Computed values

[r2SCAN meta-GGA] SnPdPt₂ (P4/mmm, no. 123): room-temperature resistivity = 34.3 uOhm cm
[DFT (PBEsol)] RuTa₂ (I4/mmm, no. 139): room-temperature resistivity = 50.8 uOhm cm